{"compound": "(100) monoclinic AuInTe2 surface", "space_group": "P21, no. 4", "system": "20.5-Å-thick slab", "method": "r2SCAN", "remark": "doubtful: it includes the strain energy of another functional's geometry", "surface energy [J m⁻²]": 0.03}
{"compound": "Ca2PdAl3", "space_group": "P63/mmc", "system": "(10-10) surface, 9.7 Å film", "method": "r²SCAN+SOC", "remark": "doubtful: it includes the strain energy of another functional's geometry", "surface energy [J m⁻²]": 0.90}
{"compound": "(010) orthorhombic CuTiGe surface", "space_group": "Pnma, no. 62", "system": "9.5-Å-thick slab", "method": "r²SCAN+SOC", "remark": "doubtful: it includes the strain energy of another functional's geometry", "surface energy [J m⁻²]": 1.89}
{"compound": "Fe3Ge", "space_group": "Fm-3m", "system": "(110) surface, 4.0 Å film", "method": "PET-OMat-S (machine-learned potential)", "surface energy [J m⁻²]": 1.67}
{"compound": "(110) beta-zinc molybdenum oxide surface", "system": "7.2-Å-thick slab", "method": "LDA", "remark": "doubtful: it includes the strain energy of another functional's geometry", "surface energy [J m⁻²]": 0.88}
{"compound": "La2AsBi", "space_group": "R-3m", "system": "(10-10) surface, 7.7 Å film", "method": "PET-OMat-S (machine-learned potential)", "surface energy [J m⁻²]": 0.93}
{"compound": "(110) tetragonal Ta3Ru2Al surface", "space_group": "P4/mmm, no. 123", "system": "8.4-Å-thick slab", "method": "HSE12s+SOC", "remark": "doubtful: it includes the strain energy of another functional's geometry", "surface energy [J m⁻²]": 2.38}
{"compound": "(010) monoclinic RuSbAs surface", "space_group": "P21/c, no. 14", "system": "6.4-Å-thick slab", "method": "HSE06", "remark": "doubtful: it includes the strain energy of another functional's geometry", "surface energy [J m⁻²]": 1.28}
{"compound": "(100) orthorhombic LaIrAuAl5 surface", "space_group": "Imm2, no. 44", "system": "10.3-Å-thick slab", "method": "PET-OMAD-S (machine-learned potential)", "surface energy [J m⁻²]": 1.32}
{"compound": "(100) orthorhombic ZrAu3 surface", "space_group": "Pmmn, no. 59", "system": "12.0-Å-thick slab", "method": "mBEEF", "remark": "doubtful: it includes the strain energy of another functional's geometry", "surface energy [J m⁻²]": 1.26}
{"compound": "(11-20) hexagonal ordered MnCoSi0.5Ge0.5 surface", "space_group": "P-6m2, no. 187", "system": "4.0-Å-thick slab", "method": "r2SCAN", "remark": "doubtful: it includes the strain energy of another functional's geometry", "surface energy [J m⁻²]": 1.61}
{"compound": "(100) orthorhombic SrInP surface", "space_group": "Pnma, no. 62", "system": "3.7-Å-thick slab", "method": "r2SCAN", "surface energy [J m⁻²]": 0.60}
{"compound": "SrNi2Sb2", "space_group": "P4/nmm", "system": "(100) surface, 8.9 Å film", "method": "HSE06", "remark": "doubtful: it includes the strain energy of another functional's geometry", "surface energy [J m⁻²]": 0.72}
{"compound": "(101) tetragonal PdNiSn4 surface", "space_group": "P4/mmm, no. 123", "system": "14.6-Å-thick slab", "method": "HSE06", "remark": "doubtful: it includes the strain energy of another functional's geometry", "surface energy [J m⁻²]": 0.61}
{"compound": "(100) orthorhombic Mg5Sb surface", "space_group": "Cmmm, no. 65", "system": "6.6-Å-thick slab", "method": "LDA", "remark": "doubtful: it includes the strain energy of another functional's geometry", "surface energy [J m⁻²]": 0.79}
{"compound": "Sr2MgRhO6", "space_group": "I4/m", "system": "(100) surface, 5.5 Å film", "method": "HSE06", "remark": "not the ground state; doubtful: it includes the strain energy of another functional's geometry", "surface energy [J m⁻²]": 1.10}
{"compound": "(010) monoclinic CsHgBrI2 surface", "space_group": "P21/m, no. 11", "system": "16.8-Å-thick slab", "method": "SCAN", "remark": "doubtful: it includes the strain energy of another functional's geometry", "surface energy [J m⁻²]": 0.08}
{"compound": "(100) tetragonal TaNbIn surface", "space_group": "I4mm, no. 107", "system": "6.9-Å-thick slab", "method": "PBEsol", "surface energy [J m⁻²]": 2.38}
{"compound": "(110) tetragonal Nb8Ir surface", "space_group": "I4/mmm, no. 139", "system": "20.5-Å-thick slab", "method": "PBEsol", "surface energy [J m⁻²]": 2.64}
{"compound": "(10-11) trigonal Mg2ScPd2 surface", "space_group": "P-3m1, no. 164", "system": "12.7-Å-thick slab", "method": "HSE06", "remark": "doubtful: it includes the strain energy of another functional's geometry", "surface energy [J m⁻²]": 1.06}
{"compound": "Ba2AuP", "space_group": "R3m", "system": "(11-20) surface, 11.4 Å film", "method": "r²SCAN+SOC", "remark": "doubtful: it includes the strain energy of another functional's geometry", "surface energy [J m⁻²]": 0.40}
{"compound": "(010) monoclinic PtPd5 surface", "space_group": "C2/m, no. 12", "system": "8.2-Å-thick slab", "method": "EAM (force field)", "surface energy [J m⁻²]": 1.82}
{"compound": "Y2HfO5", "space_group": "Cmcm", "system": "(001) surface, 10.8 Å film", "method": "r2SCAN", "surface energy [J m⁻²]": 1.44}
{"compound": "(11-20) rhombohedral TiPd4Al3 surface", "space_group": "R-3m, no. 166", "system": "4.3-Å-thick slab", "method": "PBEsol", "surface energy [J m⁻²]": 1.54}